Cu2InAlO4 (space group P2/m, monoclinic), at p = 3 GPa
functional: MACE-MPA-0 (machine-learned potential)
atomic volume: 12.0 Å³/atom

CoPtPb8 (space group C222, orthorhombic)
functional: N12
N(E) within ~0.2 eV of EF: 0.610 states/eV per atom